| compound | space group | functional | result |
|---|---|---|---|
| CoY$_{3}$C$_{4}$ | Immm, no. 71 | r²SCAN | Y-4d N(E$_{F}$) per eV per Y atom 0.38; Co-3d N(E$_{F}$) per eV per Co atom 0.41; C-2p N(E$_{F}$) per eV per C atom 0.26 |
| NbPt9Ga2 | P4/mmm | r²SCAN | Nb-4d N(E$_{F}$) per eV per Nb atom 0.18; Pt-5d N(E$_{F}$) per eV per Pt atom 0.48; Ga-4s N(E$_{F}$) per eV per Ga atom 0.040; Ga-4p N(E$_{F}$) per eV per Ga atom 0.092 |
| Ni$_{4}$Hf$_{2}$ScSi$_{4}$ | Immm, no. 71 | r²SCAN | Sc-3d N(E$_{F}$) per eV per Sc atom 0.99; Hf-5d N(E$_{F}$) per eV per Hf atom 0.47; Ni-3d N(E$_{F}$) per eV per Ni atom 0.72; Si-3p N(E$_{F}$) per eV per Si atom 0.28 |
| CuMg$_{5}$ | C2/m, no. 12 | r²SCAN | Cu-3d N(E$_{F}$) per eV per Cu atom 0.053 |
| In$_{6}$MgCa$_{5}$ | Immm, no. 71 | r²SCAN | Ca-3d N(E$_{F}$) per eV per Ca atom 0.25; In-5s N(E$_{F}$) per eV per In atom 0.046; In-5p N(E$_{F}$) per eV per In atom 0.35 |
| InCoLa$_{4}$Te | Cmcm, no. 63 | r²SCAN | La-5d N(E$_{F}$) per eV per La atom 0.74; La-4f N(E$_{F}$) per eV per La atom 0.10; Co-3d N(E$_{F}$) per eV per Co atom 0.29; In-5s N(E$_{F}$) per eV per In atom 0.018; In-5p N(E$_{F}$) per eV per In atom 0.65; Te-5s N(E$_{F}$) per eV per Te atom 0.006 |
| PtTmAs | P6$_{3}$/mmc, no. 194 | r²SCAN | Tm-5d N(E$_{F}$) per eV per Tm atom 0.29; Pt-5d N(E$_{F}$) per eV per Pt atom 0.089; As-4s N(E$_{F}$) per eV per As atom 0.010; As-4p N(E$_{F}$) per eV per As atom 0.10 |
| Am4S7 | P-42m | r²SCAN | Am-6d N(E$_{F}$) per eV per Am atom 0.097; Am-5f N(E$_{F}$) per eV per Am atom 1.55; S-3p N(E$_{F}$) per eV per S atom 0.29 |